formula  functional  remark  result
Au₃Zn/zinc oxide (0001̄) metal-semiconductor junction  DFT-r2SCAN  -  specific interfacial energy 1.06 J/m²
trinickel aluminide/silicon(001) metal-semiconductor junction  DFT-r2SCAN  -  specific interfacial energy 0.30 J/m²
P63/mmc Pm(0001) on Pbcn W2C(101)  r2SCAN+rVV10  -  W_sep 4.01 J/m²; shortest film–substrate distance 2.48 Å; work function difference (Pm minus W₂C) -1.11 eV
O-terminated delafossite-structured PdCoO₂(0001) covered by molybdenum(110)  r2SCAN+rVV10  -  film–substrate separation 1.67 Å
F-43m ZnS(100) on Cmc21 SrBi2Ta2O9(100)  r2SCAN+rVV10  -  shortest film–substrate distance 1.97 Å; interface dipole potential step ΔV 0.82 eV
In₀.₂₅Al₀.₇₅As₀.₈₇₅Sb₀.₁₂₅/AlAsSb (Sb fraction 0.25) grown on In₀.₄₃₇₅Al₀.₅₆₂₅As(001)  HSE06 with spin–orbit coupling  -  conduction band discontinuity ΔEc (positive if higher in AlAs₀.₇₅Sb₀.₂₅) -0.137 eV; valence band discontinuity ΔEv (positive if higher in In₀.₂₅Al₀.₇₅As₀.₈₇₅Sb₀.₁₂₅) -0.027 eV; computed Eg(In₀.₂₅Al₀.₇₅As₀.₈₇₅Sb₀.₁₂₅) 1.710 eV; computed Eg(AlAs₀.₇₅Sb₀.₂₅) 1.546 eV
Fe(110) on LaAlO3(10−14) (rhombohedral perovskite structure)  r2SCAN+rVV10  this method failed a lab check: a work of adhesion's change between two substrates  W_sep 1.77 J/m²; Wad (capped at 2γ_metal) 1.77 J/m²; contact angle 112 deg
AlAsSb (Sb fraction 0.5)/InAlAs (In fraction 0.6875) grown on InP(001)  HSE06 with spin–orbit coupling  -  conduction band discontinuity ΔEc (positive if higher in In₀.₆₈₇₅Al₀.₃₁₂₅As) -0.656 eV; valence band discontinuity ΔEv (positive if higher in AlAs₀.₅Sb₀.₅) 0.093 eV; computed Eg(AlAs₀.₅Sb₀.₅) 1.566 eV; computed Eg(In₀.₆₈₇₅Al₀.₃₁₂₅As) 1.003 eV
niobium/4H-SiC(0001) metal-semiconductor junction  r2SCAN with HSE06 band edges  this method failed its lab check  barrier height ΦBn 0.80 eV; barrier height ΦBp 2.34 eV
cubic BaMoO₃(110) with a cubic Nb₃Pt(110) overlayer  r2SCAN+rVV10  -  W_sep 3.34 J/m²; shortest film–substrate distance 1.99 Å; work function difference (Nb₃Pt minus BaMoO₃) 0.75 eV
hexagonal tantalum disilicide (101̄1)/orthorhombic disilicon dinitride oxide (110)  r2SCAN+rVV10 with HSE06 band edges  this method failed a lab check: a barrier's change between two metals on one substrate  barrier height ΦBn 3.80 eV; barrier height ΦBp 2.85 eV
YZn/c-BN(110) metal-semiconductor junction  DFT-r2SCAN  -  specific interfacial energy 2.55 J/m²
crystalline ZrAlN2 on amorphous Al2O3 with 4.5 O/nm² between them  DFT-r2SCAN  a learned potential made the glass; this method failed its lab check  WF_eff 3.986 eV
α-Li₂O(111)/orthorhombic InGaN₂(010) [wurtzite (10-10)] junction  r2SCAN+rVV10 with HSE06 band edges  -  valence band discontinuity ΔEv (positive if higher in Li₂O) -1.45 eV; conduction band discontinuity ΔEc (positive if higher in Li₂O) 3.62 eV
tungsten digermanide/aluminum arsenide (001) metal-semiconductor junction  r2SCAN with HSE06 band edges  this method failed a lab check: a barrier's change between two contacts on one III–V crystal; this method failed a lab check: a barrier's change between two nitrides or other such compounds on Si or Ge  barrier height ΦBn 0.94 eV; barrier height ΦBp 1.06 eV
Cmc21 BaZnF4(110) on F-43m SiGe(110)  r2SCAN+rVV10  -  W_sep 1.38 J/m²; shortest film–substrate distance 1.68 Å; interface dipole potential step ΔV -1.18 eV
MgS₀.₃₁₂₅Se₀.₂₅Te₀.₄₃₇₅/Cd₀.₃₁₂₅Mg₀.₆₈₇₅S₀.₅₆₂₅Te₀.₄₃₇₅ grown on GaSb(110)  HSE06 with spin–orbit coupling  -  conduction band discontinuity ΔEc (positive if higher in Cd₀.₃₁₂₅Mg₀.₆₈₇₅S₀.₅₆₂₅Te₀.₄₃₇₅) -0.429 eV; valence band discontinuity ΔEv (positive if higher in MgS₀.₃₁₂₅Se₀.₂₅Te₀.₄₃₇₅) -0.165 eV; computed Eg(MgS₀.₃₁₂₅Se₀.₂₅Te₀.₄₃₇₅) 2.751 eV; computed Eg(Cd₀.₃₁₂₅Mg₀.₆₈₇₅S₀.₅₆₂₅Te₀.₄₃₇₅) 2.158 eV
C40-structured niobium disilicide (112̄1) covered by gallium(010)  r2SCAN+rVV10  -  W_sep 2.18 J/m²; Wad (capped at 2γ_metal) 2.18 J/m²; contact angle 49 deg; film–substrate separation 1.85 Å
Bi(0001) on ZrSiO4(101) (zircon structure)  r2SCAN+rVV10  this method failed a lab check: a work of adhesion's change between two substrates  W_sep 0.46 J/m²; Wad (capped at 2γ_metal) 0.46 J/m²; contact angle 62 deg
α-FeSi₂/aluminum antimonide (110) metal-semiconductor junction  r2SCAN with HSE06 band edges  this method failed a lab check: a barrier's change between two contacts on one III–V crystal; this method failed a lab check: a barrier's change between two nitrides or other such compounds on Si or Ge  barrier height ΦBn 1.32 eV; barrier height ΦBp 0.26 eV
cubic gallium arsenide (110)/rhombohedral KDyS₂(101̄4) junction  r2SCAN+rVV10 with HSE06 band edges  4f levels left out  valence band discontinuity ΔEv (positive if higher in GaAs) 1.51 eV; conduction band discontinuity ΔEc (positive if higher in GaAs) -0.34 eV
hexagonal lead iodide (0001) [4H polytype]/tetragonal manganese dioxide (101) junction  r2SCAN+rVV10 with HSE06 band edges  -  valence band discontinuity ΔEv (positive if higher in PbI₂) 1.16 eV
LaPt₅/aluminum arsenide (110) metal-semiconductor junction  r2SCAN with HSE06 band edges  this method failed its lab check  barrier height ΦBn 0.89 eV; barrier height ΦBp 1.11 eV
orthorhombic perovskite barium titanate (100) with an orthorhombic strontium hydride (001) overlayer  r2SCAN+rVV10  -  W_sep 1.64 J/m²; shortest film–substrate distance 1.77 Å; interface dipole potential step ΔV 0.08 eV